Calculated properties

| Formula | Case | Theory | Mixing energy relative to isostructural ZrSnSe4 and HfSnSe4 sheets [meV/atom] |
|---|---|---|---|
| Sn2ZrHfSe8 | 2D sheet | DFT-PBEsol | 0.102 |